First-principles data

According to HSE06 on r2SCAN+rVV10 geometries, zinc blende GaN with Zn on 8.33% of the cation sites and Ta on 4.17% of the cation sites (stress-free, one quasi-random Ga42Zn4Ta2N48 cell) (remark: this method missed its lab check) has a calculated band gap E_g (counting any defect levels) of 2.19 eV.
According to HSE06 on r2SCAN+rVV10 geometries, Ti-alloyed polar Pca2₁ ZrO2 with Ti on 6.25% of cation sites ((001) layer under equibiaxial strain of -2%, one Zr30Ti2O64 special quasi-random cell, domain-wall-free switching with interchange of spacer and polar sublayers) has a calculated band gap E_g (at the transition state) of 4.79 eV.
At the PBEsol level, zinc-blende-type AlN alloyed with Lu at a cation fraction of 4.17% (zero pressure, one Al46Lu2N48 SQS) (remark: the same calculation in HSE06 missed its lab check) shows a calculated band gap E_g (counting any defect levels) of 3.11 eV.
At the optB86b-vdW level, the polar AbA BcB configuration of parallel bilayer MoSe2 (under 4 GPa of vertical compressive stress, atomic planes lettered upward, capitals mark anions) (remark: not checked against measurements) shows a calculated band gap E_g of 0.89 eV.
According to HSE06 on r2SCAN+rVV10 geometries, o-Hf0.75Zr0.25O2 (Pca2₁, polar) with 3.12% of O sites vacant and uncompensated (σ = 0, Hf24Zr8O62 SQS (one configuration), homogeneous P reversal through P4_2/nmc) has a calculated band gap E_g (at the transition state) of 2.27 eV.
According to r2SCAN+rVV10, polar orthorhombic (Pca21) ZrO2 with Gd on 12.5% of the cation sites, Si on 6.25% of the cation sites and compensating vacancies on 3.12% of the O sites (stress-free, one quasi-random Zr26Gd4Si2O62 cell) (remark: not checked against measurements; the polar phase is strongly distorted; 4f levels left out) has a calculated band gap E_g (counting any defect levels) of 4.25 eV.
According to HSE06 on r2SCAN+rVV10 geometries, Hf3Ba4O10 (I4/mmm, No. 139) has a calculated band gap E_g of 5.19 eV.
At the HSE06 on r2SCAN+rVV10 geometries level, wurtzite Al0.67Sc0.33N containing 16.7 at.% yttrium relative to total cations ((0001) film, -3% epitaxial strain, one Al24Sc16Y8N48 SQS supercell) (remark: this method missed its lab check) shows a calculated band gap E_g (counting any defect levels) of 4.11 eV.
At the HSE06 on r2SCAN+rVV10 geometries level, wurtzite Ga0.75Sc0.25N containing 16.7 at.% gadolinium relative to total cations (0 GPa, one Ga28Sc12Gd8N48 quasirandom supercell, lowest of the unconstrained ferroelectric switching paths found, 48 formula units) (remark: 4f levels left out) shows a calculated band gap E_g (at the transition state) of 3.02 eV.
According to HSE06 on r2SCAN+rVV10 geometries, B1-phase Al0.67Sc0.33N with B occupying 2.08% of cation sites (zero pressure, one Al31Sc16BN48 SQS) (remark: this method missed its lab check) has a calculated band gap E_g (counting any defect levels) of 2.64 eV.
According to r2SCAN+rVV10, the (11-20) 180° domain wall in wurtzite GaN (armchair inversion domain wall, biaxial strain of +4% normal to the polar axis) (remark: not checked against measurements; small changes of the gap are unreliable) has a calculated band gap E_g (of a single domain, on the supercell's k-mesh) of 1.83 eV, a calculated band gap E_g (with the walls, on the supercell's k-mesh) of 1.81 eV, a valence band edge relative to the single-domain value of 0.03 eV and a ΔE_CBM (vs. single domain) of 0.01 eV.
According to r2SCAN, antipolar orthorhombic (Pbca) HfO2 with Al on 12.5% of the cation sites and Ta on 12.5% of the cation sites (stress-free, one quasi-random Hf24Al4Ta4O64 cell) (remark: not checked against measurements) has a calculated band gap E_g (counting any defect levels) of 3.93 eV.
At the LDA level, wurtzite Al0.83Sc0.17N containing 2.08 at.% gadolinium relative to total cations (zero pressure, one Al39Sc8GdN48 SQS) (remark: the same calculation in HSE06 missed its lab check; 4f levels left out) shows a calculated band gap E_g (counting any defect levels) of 3.68 eV.
According to HSE06 on r2SCAN+rVV10 geometries, the (31-40) 180° domain wall in wurtzite BN (IDB* structure, kink-kink separation 3.5 cells, kink-mediated wall motion using the existing kinks, ε_biax = +4% (⊥ polar axis)) (remark: not checked against measurements; small changes of the gap are unreliable) has a calculated band gap E_g (of a single domain, on the supercell's k-mesh) of 6.80 eV, a calculated band gap E_g (with the walls, on the supercell's k-mesh) of 6.73 eV, a valence band edge relative to the single-domain value of 0.00 eV and a ΔE_CBM (vs. single domain) of -0.08 eV.
According to G0W0@PBEsol on r2SCAN+rVV10 geometries, tetragonal PbTiO3 (P4mm) (remark: not checked against measurements; functionals give different forms of the perovskite cell) has a calculated band gap E_g of 3.70 eV.
According to HSE06 on r2SCAN+rVV10 geometries, wurtzite Al0.75Sc0.25N with Zn on 2.08% of the cation sites and O on 2.08% of the anion sites (0 GPa, one Al35Sc12ZnN47O quasirandom supercell, lowest of the unconstrained ferroelectric switching paths found, 48 formula units) has a calculated band gap E_g (at the transition state) of 3.85 eV.
At the DD-PBE0 on r2SCAN+rVV10 geometries level, Ruddlesden-Popper Sr4Ti3O10 ((001) film at 0% biaxial strain, space group Cmce) (remark: not checked against measurements; its symmetry isn't settled) shows a calculated band gap E_g of 3.45 eV.
At the HSE06 on r2SCAN+rVV10 geometries level, Ce-doped Pbcn Hf0.5Zr0.5O2 (6.25 cat.% Ce) (zero pressure, one Hf15Zr15Ce2O64 SQS) (remark: not checked against measurements) shows a calculated band gap E_g (counting any defect levels) of 4.17 eV.
At the HSE06 on r2SCAN+rVV10 geometries level, Ti-site co-substituted α-PbO2-type TiO2 (1 Sc + 1 Sb, 8-f.u. cell) (space group C2, fully optimized lattice, most stable atomic arrangement found) (remark: not checked against measurements; the α-PbO2-type cell's phonons weren't tested) shows a calculated band gap E_g of 3.96 eV.
According to LDA, polar orthorhombic (Pca21) Hf0.5Zr0.5O2 with Sc on 6.25% of the cation sites and compensating vacancies on 1.56% of the O sites (on a (001) polar-phase template at -1% epitaxial strain, in its own energetically favored orientation, one Hf15Zr15Sc2O63 quasirandom configuration) (remark: not checked against measurements) has a calculated band gap E_g (counting any defect levels) of 3.45 eV.
According to HSE06 on r2SCAN+rVV10 geometries, defect-pyrochlore-structured CdTiO3 (stress-free, space group Fd-3m) (remark: not checked against measurements; the defect-pyrochlore cell is probably only metastable; the defect-pyrochlore cell's phonons weren't tested) has a calculated band gap E_g of 0.73 eV.
According to r2SCAN, wurtzite GaN with Mg on 8.33% of the cation sites and Hf on 8.33% of the cation sites ((0001) film at +2% biaxial strain, one quasi-random Ga40Mg4Hf4N48 cell) (remark: the same calculation in HSE06 missed its lab check) has a calculated band gap E_g (counting any defect levels) of 2.06 eV.
According to HSE06 on r2SCAN+rVV10 geometries, ZrO2 doped with 12.5% Mo (cation-site basis) in the polar orthorhombic Pca2_1 phase, with 6.25% cation vacancies (cation-site basis) as charge compensation (zero pressure, one Zr26Mo4O64 SQS) (remark: not checked against measurements) has a calculated band gap E_g (counting any defect levels) of 3.63 eV.
At the HSE06 on r2SCAN+rVV10 geometries level, wurtzite AlN with Gd on 33.3% of the cation sites ((0001) film at +2% biaxial strain, one quasi-random Al32Gd16N48 cell, lowest unconstrained path found for polarization reversal in 48 formula units) (remark: 4f levels left out) shows a calculated band gap E_g (at the transition state) of 3.34 eV.
At the HSE06 on r2SCAN+rVV10 geometries level, layered hexagonal AlN co-doped with 25 cat% Ca and 25 cat% Hf, held flat (zero pressure, one Al24Ca12Hf12N48 SQS) (remark: this method missed its lab check) shows a calculated band gap E_g (counting any defect levels) of 2.03 eV.
At the HSE06 on r2SCAN+rVV10 geometries level, perovskite SrHfO3 with 6 Ba for Sr in 8 formula units (one quasi-random cell, stress-free, space group P2/m) (remark: not checked against measurements; its symmetry isn't settled) shows a calculated band gap E_g of 5.31 eV.
According to HSE06 on r2SCAN+rVV10 geometries, In-substituted AlN in the layered hexagonal phase, kept flat, with In at 33.3% cation-site occupancy (film constrained in plane to the (0001) net of the wurtzite phase, equibiaxial strain -1%, alloy modeled by one Al32In16N48 SQS) (remark: this method missed its lab check) has a calculated band gap E_g (counting any defect levels) of 3.11 eV.
According to HSE06 on r2SCAN+rVV10 geometries, antipolar orthorhombic (Pbca) Hf0.5Zr0.5O2 with B on 6.25% of the cation sites and compensating vacancies on 1.56% of the O sites (stress-free, one quasi-random Hf15Zr15B2O63 cell) (remark: not checked against measurements) has a calculated band gap E_g (counting any defect levels) of 5.27 eV.
According to LDA, o-Hf0.25Zr0.75O2 (Pca2₁, polar) with 4.69% of O sites vacant and uncompensated (zero pressure, one Zr24Hf8O61 SQS) (remark: not checked against measurements) has a calculated band gap E_g (counting any defect levels) of 1.21 eV.
At the r2SCAN+rVV10 level, Ca-substituted m-phase Hf0.5Zr0.5O2 (P21/c) with a Ca cation fraction of 3.12% and a compensating O-vacancy fraction of 1.56% (on a (001) polar-phase template at -2% epitaxial strain, in its own energetically favored orientation, one Zr16Hf15CaO63 quasirandom configuration) (remark: not checked against measurements) shows a calculated band gap E_g (counting any defect levels) of 4.18 eV.
According to LDA, Lu-substituted AlN in the layered hexagonal phase, kept flat, with Lu at 25% cation-site occupancy (zero pressure, one Al36Lu12N48 SQS) (remark: the same calculation in HSE06 missed its lab check) has a calculated band gap E_g (counting any defect levels) of 1.72 eV.
At the HSE06 on r2SCAN+rVV10 geometries level, wurtzite-structure AlN containing 6.25 at.% zinc and 2.08 at.% tungsten relative to total cations (0 GPa, one Al44Zn3WN48 quasirandom supercell, lowest of the unconstrained ferroelectric switching paths found, 48 formula units) shows a calculated band gap E_g (at the transition state) of 2.89 eV.